DFT results

According to DFT (PBEsol), C14 YOs2 in P63/mmc (biaxially strained by -3% in the (0001) plane) has a density of states within about 0.4 eV of the Fermi energy of 0.753 states/eV per atom, an elastic strain energy of 39.29 meV atom⁻¹ and an average in-plane stress (tensile positive) of -13.25 GPa.
According to PBE+D3(BJ), Ga2TeSe in P3m1 (at p = 4 GPa) has a change in cell volume of -9.423 %.
At the r2SCAN+rVV10 level, Ti3Ta3Ru4Cu2 in P-3m1 (biaxially strained by +2.4% in the (0001) plane) (remark: doubtful: the average over energy may be far from the value at the Fermi level itself, and can even change the other way) shows a density of states within about 0.4 eV of the Fermi energy of 0.544 states/eV per atom.
According to PET-OMat-S (machine-learned potential), WMoN2 in Imm2 (biaxially strained by +1.2% in the (001) plane) has a mean atomic volume of 10.4 Å3/atom.
According to r2SCAN meta-GGA, Ba3TaRu2O9 in P4/mmm (remark: not the ground state) has a density of states within about 0.4 eV of the Fermi energy of 0.284 states/eV per atom, a DOS spin polarization near EF of -57.86 % and a maximum atom-resolved spin moment of 0.921 μ_B.
At the MACE-MPA-0 (machine-learned potential) level, vacancy-ordered double perovskite Cs2SnCl6 in Fm-3m shows an incompressibility of 9 GPa.
According to HSE06@PBE, a two-dimensional crystal of CdGeCl6 has a calculated band gap Eg of 4.04 eV.
At the PET-OMat-S (machine-learned potential) level, WCrO6 in P6/mmm shows a Hill-averaged shear modulus GH of 78.21 GPa, a VRH-averaged elastic modulus E of 190.8 GPa, a single-crystal elastic constant C11 of 267.7 GPa, a single-crystal elastic constant C12 of 67.68 GPa, a single-crystal elastic constant C13 of 2.58 GPa and a single-crystal elastic constant C33 of 341.6 GPa.
At the PET-OMAD-S (machine-learned potential) level, HfTa3C4 in Pm-3m (at p = 7.5 GPa) shows a mean atomic volume of 10.9 Å3/atom.
According to r2SCAN meta-GGA, SrYV2O6 in Pmn21 has a magnetization M of 0.00 μB/atom.
According to DFT (PBE), Ni2TeCS2 in P21 has a calculated band gap Eg of 0.00 eV.
At the rev-vdW-DF2 level, WMoTe4 in P-6m2 shows a unit cell dimension a of 3.535 Å, a lattice constant c of 14.09 Å, a crystal density of 8.607 g cm⁻³, an average nearest-neighbour interatomic distance of 2.734 Å, a minimum first-shell distance around Te of 2.731 Å and a maximum distance from Te to its first-shell neighbors of 2.737 Å.